{"formula": "non-crystalline InGaZnO4", "case": "O atom (bonded to 3 In and 1 Ga; 3.29 Å from the defect) at interstitial H (charge -1; as H on metal; nearest metals Zn at 1.7 Å, In at 1.9 Å, Zn at 2.4 Å, In at 3.1 Å and Ga at 3.5 Å)", "xc": "r²SCAN", "remark": "such values missed their lab check; a learned potential made the glass; usually not the lowest form at this charge; the sign means little, as η is near 1", "C_Q(¹⁷O) [MHz]": -2.24, "asymmetry ηQ of the quadrupole coupling tensor": 0.98}